First-principles data

Calculations on trigonal Cu2YLiP2 in No. 164 with DFT-r2SCAN yield an energy of formation of -0.9 eV/atom.
Calculations on ZrBe13 in Fm-3c with r2SCAN, for the best-conducting or the mean polarisation (remark: above a zero of ε1 at 1.37 eV that is too damped to count) yield an energy of the lowest plasmon for the best-conducting or the mean polarisation of 18.61 eV.
With DFT-r2SCAN, we obtain for rhombohedral barium monouranate in No. 166 a computed least direct gap of 2.44 eV.
Calculations on rhombohedral Ca2Li2Se3 in No. 166 with HSE06+D3 yield a net moment of 0.0 μB/atom.
With DFT-r2SCAN, we obtain for MgS2 in Pnnm an energy of formation of -1.1 eV/atom.
With r2SCAN+rVV10, we obtain for monoclinic BiBa2Sb2 in No. 12 a net moment of 0.0 μB/atom.
With DFT-HSE06, we obtain for cubic digold sulfide in No. 224 a computed least direct gap of 2.81 eV.
With DFT-r2SCAN, we obtain for cubic Re2TaHf in No. 225 a volume of 17 Å³/atom.
With r2SCAN+rVV10, we obtain for orthorhombic AlSBr in No. 29 a highest vibration at Γ, without the longitudinal shift of 472 cm⁻¹, a strongest Raman line between 120 and 400 cm⁻¹ of 203 cm⁻¹, a scattering efficiency of the strongest Raman line between 120 and 400 cm⁻¹ of 267.8 10⁻⁹ per cm and steradian, a scattering efficiency of all the Raman lines between 120 and 400 cm⁻¹, longitudinal ones aside of 385.0 10⁻⁹ per cm and steradian and a share of the strongest Raman line between 120 and 400 cm⁻¹ in the spectrum's area of 33 %.
With DFT-r2SCAN, we obtain for GaGe2Sb in R3m a volume of 26 Å³/atom.
Calculations on HfBe2H2 in P6/mmm with rev-vdW-DF2 yield a net moment of 0.0 μB/atom.
With DFT-r2SCAN, we obtain for tetragonal Cd2Mg2Ba in No. 129 a share of sunlight that a flat surface absorbs of 31 %, a plasmonic quality −ε1/ε2 at 532 nm of 0.50, a reflectance at 532 nm of 53 % and a transmittance of daylight through a film 10 nm thick of 42 %.
With r2SCAN+rVV10, for the best-conducting or the mean polarisation, we obtain for hexagonal Cu2BaSi in No. 194 (remark: above a zero of ε1 at 3.18 eV that is too damped to count) an energy of the lowest plasmon for the best-conducting or the mean polarisation of 11.03 eV.
With HSE06+D3, we obtain for monoclinic ZrPdCl6 in No. 12 a volume of 25 Å³/atom.
With r2SCAN, from the Fermi surface, we obtain for AlNb4C3 MAX phase a mean plasma frequency of 3.08 eV.
Calculations on tetragonal potassium metaaluminate in No. 122 with DFT-r2SCAN yield an energy of formation of -2.8 eV/atom. Experiment gives KAlO2 (Pbca) a formation enthalpy of -1141 kJ/mol, or -2.956 eV/atom (298 K).
With DFT-r2SCAN, we obtain for tetragonal Bi2Ag in No. 140 a net moment of 0.0 μB/atom.
Calculations on orthorhombic TiZrN2I2 in No. 25 with r2SCAN+D4 yield a density-of-states mass of the electrons of 1.23 mₑ, an electrons' least distance to the next band, among the states near their edge of 1.33 eV, an electron mass in the lightest direction of 0.30 mₑ, an electrons' distance to the next band at their edge of 1.53 eV, a density-of-states mass of the holes of 0.58 mₑ and a holes' least distance to the next band, among the states near their edge of 0.35 eV.
With DFT-r2SCAN, we obtain for cubic Th4C3N in No. 221 a logarithmic mean energy of the phonons that couple in r2SCAN of 27.5 meV, a London penetration depth without defects in r2SCAN of 70 nm, a coherence length without defects in r2SCAN of 53 nm, a spread of the superconducting gap over the Fermi surface in r2SCAN of 35 % and a product of λ and the phonons' mean square energy in r2SCAN of 721 meV².
With DFT-r2SCAN, we obtain for GeC4 in I41/a a net moment of 0.0 μB/atom.
Calculations on tetragonal Ga2ZrMg in No. 123 with DFT-r2SCAN yield an energy of formation of -0.5 eV/atom.
Calculations on orthorhombic SnCsI2Cl in No. 62 with r2SCAN+rVV10 yield a density-of-states mass of the electrons of 2.76 mₑ, an electron mass in the lightest direction of 0.25 mₑ, an electron mass in the heaviest direction of 15.38 mₑ, an electrons' distance to the next band at their edge of 0.03 eV, a density-of-states mass of the holes of 1.99 mₑ and a hole mass in the lightest direction of 0.49 mₑ.
With DFT-r2SCAN, we obtain for Cs2TlIrF6 in Fm-3m a net moment of 0.0 μB/atom.
With r2SCAN+rVV10, we obtain for K3Na2ThP3 in C2/m a net moment of 0.0 μB/atom.